First-principles data

| Crystal | Functional | Remark | Result |
|---|---|---|---|
| a single Co adatom on Pt(111) with a quarter monolayer of S | transition-state theory on RPBE with r²SCAN+rVV10's prefactor | not checked against measurements; the added element's arrangement is assumed | adatom hop rate per path along the easy diffusion direction at 25 °C 200000 s⁻¹; adatom hop rate per path along the easy diffusion direction at 100 °C 5.6e+06 s⁻¹; adatom hop rate per path along the easy diffusion direction at 250 °C 2.6e+08 s⁻¹; adatom hop rate per path along the easy diffusion direction at 400 °C 2.1e+09 s⁻¹ |
| a single Bi adatom on Ru(10-10) | transition-state theory on RPBE with PBEsol's prefactor | the same calculation in r2SCAN+rVV10 missed its lab check on barriers; the program warned about an electronic state; the slab's magnetism may be an artefact | adatom hop rate per path along the easy diffusion direction at 25 °C 9.4e+07 s⁻¹; adatom hop rate per path along the easy diffusion direction at 100 °C 7.8e+08 s⁻¹; adatom hop rate per path along the easy diffusion direction at 250 °C 8.6e+09 s⁻¹; adatom hop rate per path along the easy diffusion direction at 400 °C 3.3e+10 s⁻¹ |
| single Bi adatom, θ-TaN(0001) with full NH coverage in place of the next N | transition-state theory on r²SCAN+rVV10 | this method missed its lab check on barriers; it may desorb before it hops; it has partly or wholly broken a bond of the surface; the program warned about an electronic state; the slab's magnetism may be an artefact; an idealized termination; the prefactor is assumed, and may be tenfold off | adatom hop rate per path along the easy diffusion direction at 25 °C 3.4e-10 s⁻¹; adatom hop rate per path along the easy diffusion direction at 100 °C 1.3e-05 s⁻¹; adatom hop rate per path along the easy diffusion direction at 250 °C 2.2 s⁻¹; adatom hop rate per path along the easy diffusion direction at 400 °C 1900 s⁻¹ |
| single Al adatom on Al(111) at +3% biaxial strain | transition-state theory on RPBE with r²SCAN+rVV10's prefactor | not checked against measurements; only a scale, as the barrier is under 3 kT | adatom hop rate per path along the easy diffusion direction at 25 °C 4.8e+11 s⁻¹; adatom hop rate per path along the easy diffusion direction at 100 °C 7.3e+11 s⁻¹; adatom hop rate per path along the easy diffusion direction at 250 °C 1.2e+12 s⁻¹; adatom hop rate per path along the easy diffusion direction at 400 °C 1.6e+12 s⁻¹ |
| a single Al adatom on Co(0001) under 1.5% of biaxial tension | transition-state theory on r²SCAN+rVV10 with RPBE's prefactor | not checked against measurements; only a scale, as the barrier is under 3 kT | adatom hop rate per path along the easy diffusion direction at 400 °C 1.5e+11 s⁻¹ |
| isolated Pt adatom on a 1T-PtSe₂ monolayer | transition-state theory on r²SCAN+rVV10 | this method missed its lab check on barriers | adatom hop rate per path along the easy diffusion direction at 25 °C 3.8e+10 s⁻¹ |
| single P adatom on clean NiSi(010) (Pnma setting with b as the shortest axis) | transition-state theory on RPBE with r²SCAN+rVV10's prefactor | the same calculation in r2SCAN+rVV10 missed its lab check on barriers; probably depends on the cell's size; the thin slab distorts; the surface is metastable, as it has a lower form | adatom hop rate per path along the easy diffusion direction at 25 °C 3.3 s⁻¹; adatom hop rate per path along the easy diffusion direction at 100 °C 980 s⁻¹; adatom hop rate per path along the easy diffusion direction at 250 °C 650000 s⁻¹; adatom hop rate per path along the easy diffusion direction at 400 °C 2.4e+07 s⁻¹ |
| single Fe adatom on a clean WC(0001) slab terminated by W | transition-state theory on r²SCAN+rVV10 | this method missed its lab check on barriers | adatom hop rate per path along the easy diffusion direction at 25 °C 5.5e+07 s⁻¹; adatom hop rate per path along the easy diffusion direction at 100 °C 4.8e+08 s⁻¹; adatom hop rate per path along the easy diffusion direction at 250 °C 5.8e+09 s⁻¹; adatom hop rate per path along the easy diffusion direction at 400 °C 2.3e+10 s⁻¹ |
| a single Hf adatom on Rh(110) | transition-state theory on RPBE with PBEsol's prefactor | the same calculation in r2SCAN+rVV10 missed its lab check on barriers; the adatom is metastable, as it's lower once it enters or rearranges the surface | adatom hop rate per path along the easy diffusion direction at 25 °C 3.9e+07 s⁻¹; adatom hop rate per path along the easy diffusion direction at 100 °C 3.1e+08 s⁻¹; adatom hop rate per path along the easy diffusion direction at 250 °C 3.3e+09 s⁻¹; adatom hop rate per path along the easy diffusion direction at 400 °C 1.2e+10 s⁻¹ |
| a single Os adatom on monolayer MoTe2 | transition-state theory on rev-vdW-DF2 with r²SCAN+rVV10's prefactor | the same calculation in r2SCAN+rVV10 missed its lab check on barriers; the adatom is metastable, as it's lower once it enters or rearranges the surface | adatom hop rate per path along the easy diffusion direction at 25 °C 2.1e-11 s⁻¹; adatom hop rate per path along the easy diffusion direction at 100 °C 1.1e-06 s⁻¹; adatom hop rate per path along the easy diffusion direction at 250 °C 0.27 s⁻¹; adatom hop rate per path along the easy diffusion direction at 400 °C 270 s⁻¹ |
| lone Co adatom on the Ga-alloyed Ta(110) surface, with Ga in 25% of top-layer sites | transition-state theory on RPBE with r²SCAN+rVV10's prefactor | not checked against measurements; the added element's arrangement is assumed | adatom hop rate per path along the easy diffusion direction at 25 °C 0.0012 s⁻¹; adatom hop rate per path along the easy diffusion direction at 100 °C 1.8 s⁻¹; adatom hop rate per path along the easy diffusion direction at 250 °C 7300 s⁻¹; adatom hop rate per path along the easy diffusion direction at 400 °C 730000 s⁻¹ |
| Mo/Cu(2 ML)/Ir(111) (single adatom, pseudomorphic film) | transition-state theory on RPBE with r²SCAN+rVV10's prefactor | not checked against measurements; the adatom is metastable, as it's lower once it enters or rearranges the surface; functionals disagree on its spin; the added element's arrangement is assumed; only a scale, as the barrier is under 3 kT | adatom hop rate per path along the easy diffusion direction at 25 °C 3e+12 s⁻¹ |
| isolated Si adatom on a 1T-ZrS₂ monolayer | transition-state theory on HSE06//r²SCAN+rVV10 with r²SCAN+rVV10's prefactor | the same calculation in r2SCAN+rVV10 missed its lab check on barriers; the program warned about an electronic state; may depend on the cell and k-mesh | adatom hop rate per path along the easy diffusion direction at 25 °C 790 s⁻¹; adatom hop rate per path along the easy diffusion direction at 100 °C 75000 s⁻¹; adatom hop rate per path along the easy diffusion direction at 250 °C 1.3e+07 s⁻¹; adatom hop rate per path along the easy diffusion direction at 400 °C 2.4e+08 s⁻¹ |
| a single F adatom on bare NiAl(110) | transition-state theory on r²SCAN+rVV10 | this method missed its lab check on barriers | adatom hop rate per path along the easy diffusion direction at 25 °C 7.5e+10 s⁻¹ |
| Fe adatom on Cu(100) | transition-state theory on RPBE with r²SCAN+rVV10's prefactor | the same calculation in r2SCAN+rVV10 missed its lab check on barriers | adatom hop rate per path along the easy diffusion direction at 25 °C 6400 s⁻¹; adatom hop rate per path along the easy diffusion direction at 100 °C 380000 s⁻¹; adatom hop rate per path along the easy diffusion direction at 250 °C 4e+07 s⁻¹; adatom hop rate per path along the easy diffusion direction at 400 °C 5.4e+08 s⁻¹ |
| isolated V adatom on a 1T-SnS₂ monolayer | transition-state theory on rev-vdW-DF2 | the same calculation in r2SCAN+rVV10 missed its lab check on barriers; the prefactor is assumed, and may be tenfold off | adatom hop rate per path along the easy diffusion direction at 25 °C 8.8e-13 s⁻¹; adatom hop rate per path along the easy diffusion direction at 100 °C 1.1e-07 s⁻¹; adatom hop rate per path along the easy diffusion direction at 250 °C 0.075 s⁻¹; adatom hop rate per path along the easy diffusion direction at 400 °C 140 s⁻¹ |
| Cu/graphene (single adatom) at 1.5% biaxial tension | transition-state theory on rev-vdW-DF2 with r²SCAN+rVV10's prefactor | the same calculation in r2SCAN+rVV10 missed its lab check on barriers; only a scale, as the barrier is under 3 kT | adatom hop rate per path along the easy diffusion direction at 25 °C 9e+11 s⁻¹; adatom hop rate per path along the easy diffusion direction at 100 °C 9.4e+11 s⁻¹; adatom hop rate per path along the easy diffusion direction at 250 °C 9.8e+11 s⁻¹; adatom hop rate per path along the easy diffusion direction at 400 °C 1e+12 s⁻¹ |
| single Ge atom adsorbed on clean ZrN(100) | transition-state theory on r²SCAN+rVV10 | this method missed its lab check on barriers; the program warned about an electronic state | adatom hop rate per path along the easy diffusion direction at 25 °C 7.1e-17 s⁻¹; adatom hop rate per path along the easy diffusion direction at 100 °C 4.3e-11 s⁻¹; adatom hop rate per path along the easy diffusion direction at 250 °C 0.00017 s⁻¹; adatom hop rate per path along the easy diffusion direction at 400 °C 0.75 s⁻¹ |
| lone Ti atom adsorbed on Mo(110) with both in-plane lattice constants expanded by 1.5% | transition-state theory on r²SCAN+rVV10 | not checked against measurements | adatom hop rate per path along the easy diffusion direction at 25 °C 1.7e+06 s⁻¹; adatom hop rate per path along the easy diffusion direction at 100 °C 3e+07 s⁻¹; adatom hop rate per path along the easy diffusion direction at 250 °C 8.1e+08 s⁻¹; adatom hop rate per path along the easy diffusion direction at 400 °C 5e+09 s⁻¹ |
| single Ni atom on pristine α-Al₂O₃(0001) | transition-state theory on HSE06//r²SCAN+rVV10 with r²SCAN+rVV10's prefactor | the same calculation in r2SCAN+rVV10 missed its lab check on barriers; functionals disagree on its spin | adatom hop rate per path along the easy diffusion direction at 25 °C 1.1e+07 s⁻¹; adatom hop rate per path along the easy diffusion direction at 100 °C 1.5e+08 s⁻¹; adatom hop rate per path along the easy diffusion direction at 250 °C 2.9e+09 s⁻¹; adatom hop rate per path along the easy diffusion direction at 400 °C 1.5e+10 s⁻¹ |
| P adatom on Nb(110) | transition-state theory on RPBE with r²SCAN+rVV10's prefactor | the same calculation in r2SCAN+rVV10 missed its lab check on barriers | adatom hop rate per path along the easy diffusion direction at 25 °C 570 s⁻¹; adatom hop rate per path along the easy diffusion direction at 100 °C 55000 s⁻¹; adatom hop rate per path along the easy diffusion direction at 250 °C 9.8e+06 s⁻¹; adatom hop rate per path along the easy diffusion direction at 400 °C 1.8e+08 s⁻¹ |
| lone W atom adsorbed on Ti(0001) with both in-plane lattice constants expanded by 3% | transition-state theory on r²SCAN+rVV10 | not checked against measurements; functionals disagree on its spin; the prefactor is assumed, and may be tenfold off; only a scale, as the barrier is under 3 kT | adatom hop rate per path along the easy diffusion direction at 250 °C 6.4e+11 s⁻¹; adatom hop rate per path along the easy diffusion direction at 400 °C 1.5e+12 s⁻¹ |
| single Ge adatom on Ge(100)-(2×1), with one H on each dimer atom | transition-state theory on HSE06//r²SCAN+rVV10 | the same calculation in r2SCAN+rVV10 missed its lab check on barriers; the prefactor is assumed, and may be tenfold off | adatom hop rate per path along the easy diffusion direction at 25 °C 1.1e-06 s⁻¹; adatom hop rate per path along the easy diffusion direction at 100 °C 0.0082 s⁻¹; adatom hop rate per path along the easy diffusion direction at 250 °C 230 s⁻¹; adatom hop rate per path along the easy diffusion direction at 400 °C 70000 s⁻¹ |
| isolated Ir atom on a single WSe₂ layer | transition-state theory on rev-vdW-DF2 with r²SCAN+rVV10's prefactor | the same calculation in r2SCAN+rVV10 missed its lab check on barriers | adatom hop rate per path along the easy diffusion direction at 25 °C 1.9e-06 s⁻¹; adatom hop rate per path along the easy diffusion direction at 100 °C 0.012 s⁻¹; adatom hop rate per path along the easy diffusion direction at 250 °C 250 s⁻¹; adatom hop rate per path along the easy diffusion direction at 400 °C 63000 s⁻¹ |